| Crystal | Symmetry | System | Method | Remark | Result |
|---|---|---|---|---|---|
| Zr$_{2}$SrBaO$_{6}$ | Pmm2 | -2.4% axial strain in the [001] direction | LDA | - | lattice constant a 4.144 Å; lattice constant b 8.285 Å; lattice constant c 4.046 Å; density 6.018 g/cm³; mean distance to the nearest neighbour 2.213 Å; shortest distance from Zr to its first shell of neighbours 2.023 Å |
| Al$_{5}$GaP$_{3}$As$_{3}$ | P3m1 | +2% biaxial strain in (0001), no Poisson relaxation | r²SCAN | - | lowest optical phonon at the zone centre (negative if imaginary) 52.72 cm⁻¹; mean electronic relative permittivity 8.306; long-wavelength refractive index (mean over directions) 2.882 |
| Al$_{2}$SbAs | P-4m2 | - | SevenNet-l3i5 (machine-learned potential) | - | volume 27.2 Å³ per atom |
| LaTiO3 | P3m1 | - | GGA-PBEsol | doubtful: it includes the strain energy of another functional's geometry | energy of formation -2.91 eV per atom |
| HTiS$_{2}$ | Cmcm | - | PET-OMat-S (machine-learned potential) | - | energy of formation -0.89 eV per atom |
| orthorhombic ZnGeN$_{2}$ | - | - | SevenNet-0 (machine-learned potential) | - | energy of formation -0.24 eV per atom |
| SnSi$_{3}$C$_{4}$ | P-43m | - | PET-OMat-S (machine-learned potential) | - | shear modulus (Hill average) 149.2 GPa; Young's modulus (Hill average) 350.6 GPa; elastic constant C11 323.1 GPa; elastic constant C12 107.9 GPa; elastic constant C44 185.8 GPa; Poisson's ratio (Hill average) 0.175 |
| InGaNAs | P3m1 | -1% biaxial strain in the (11-20) plane | MACE-MPA-0 (machine-learned potential) | - | volume 19.3 Å³ per atom |